First-principles data

Mg2TiO3 (P-3m1) / r²SCAN / Q_LSP (−ε′/ε″) at 555 nm 0.00 / optical reflectance for 555 nm light 39 %